| crystal | space group | method | remark | result |
|---|---|---|---|---|
| CuNbO3 | R3c | r2SCAN | doubtful | directionally averaged hole effective mass (harmonic mean) 2.293 m0 |
| Ti3Ta2 | P3m1, #156 | PET-OMAD-S (machine-learned potential) | without LO-TO splitting | highest optical phonon frequency at Γ 244 cm-1 |